Computed values

DyTh2 [No. 164] by r2SCAN+D4 (remark: 4f moments left out) → magnetic moment 0.00 μB/atom
GaAl3As4 [No. 215] by DFT-HSE06 → magnetic moment 0.00 μB/atom